Simulation summary

Q: What does Boltzmann transport at a constant relaxation time (r²SCAN's bands fitted to HSE06's, with spin-orbit coupling) give for chalcopyrite ZnSnP2 [I-42d] (temperature: 300, bands: hse06, doping: 20)?
A: The S (p-type, 10²⁰ cm⁻³, 300 K, constant τ) is 140 μV K⁻¹, the conductivity effective mass at a hole concentration of 10²⁰ cm⁻³ and 300 K is 0.46 mₑ, the p-type Fermi surface complexity factor N_v*K* at 10²⁰ cm⁻³ and 300 K is 4.1, the peak thermoelectric power factor (PF) for holes at 300 K with a constant relaxation time of 10 fs is 13.5 μW/(cm K²), the doping-optimized p-type power factor along the most favorable axis at 300 K for a 10 fs scattering time is 13.5 μW/(cm K²) and the p-type power factor anisotropy at 300 K (best-axis peak over worst-axis value at the same doping) is 1.0.